formula  symmetry  system  theory  remark  result
substitutional yttrium on an tantalum site in a-Ta40W35Si25  -  arithmetic mean over sites  r2SCAN  a learned potential made the glass  Bader charge of Y 1.36 e; Bader volume of Y 13.0 Å³; magnetic moment of Y 0 μB; distance from Y to its nearest atom 2.66 Å
cubic Al1 Os1  No. 221  Y diffusing by the vacancy mechanism, occupying the Al lattice site, associated with a missing Al atom  r2SCAN  in the lowest pair an atom of Os has filled the Al vacancy and left its own site empty  Bader charge of Y (in the lowest state) 1.51 e; magnetic moment of Y (in the lowest state) 0 μB; relaxation volume (in the lowest state) 10.6 Å³; shortest Y-Os distance (in the lowest state) 2.70 Å; shortest Y-Al distance (in the lowest state) 2.94 Å
tetragonal Al3 Ru2  No. 139  Y diffusing by the vacancy mechanism, occupying the Al lattice site, associated with a missing Al atom  r2SCAN  -  Bader charge of Y (at the transition state) 1.31 e; magnetic moment of Y (at the transition state) 0 μB; relaxation volume (at the transition state) 7.6 Å³; shortest Y-Ru distance (at the transition state) 2.64 Å; shortest Y-Al distance (at the transition state) 2.75 Å
wurtzite aluminum nitride  No. 186  Be-Y pair (Be_{Al}–Y_{Al}), charge -1, atom: Y with 5 N at 2.13 to 2.75 Å, part of the defect  r2SCAN  -  Bader charge of Y (ground state) 1.95 e
bare bixbyite Y2O3(111)  -  surface Y atom (bonded to 5 O, and to O of the adsorbate; 0.8 Å below the adsorbate-free surface's top heavy atom) beside reacted hexafluoroacetylacetone (enol) (split into C5HF6O2 (on Y) and H (on O)), coverage 0.52 per nm²  r2SCAN on r2SCAN+rVV10 geometries  other products may be lower  Bader charge of Y (ground state) 2.22 e; Bader charge of Y (with the core hole, counting its charge) 2.53 e
an extra Y atom in amorphous SiO2 with one OH group to six Si  -  charge +1, mean over cells  r2SCAN  the glass is a bond-switching model; a saddle is unconfirmed  Bader charge of Y (at the transition state of migration) 2.24 e; net spin moment (at the transition state of migration) 0.0 μB; distance from Y to its nearest atom (at the transition state of migration) 1.95 Å; strain energy of the glass (at the transition state of migration) 9.63 eV
HZO  No. 7  C-Y pair (C_{O}–Y_{Zr}), polar orthorhombic phase, Hf and Zr in alternate (001) planes, charge -1, on the O site with 2 Hf at 2.13 to 2.25 Å and 2 Zr at 2.13 to 2.26 Å, atom: Y with 7 O at 2.21 to 2.92 Å and 1 C at 2.45 Å, part of the defect  r2SCAN  -  Bader charge of Y (ground state) 2.21 e
substitutional yttrium on an palladium site in a-Pd80Si20  -  arithmetic mean over sites  r2SCAN  a learned potential made the glass  Bader charge of Y 1.74 e; Bader volume of Y 13.2 Å³; magnetic moment of Y 0 μB; distance from Y to its nearest atom 2.76 Å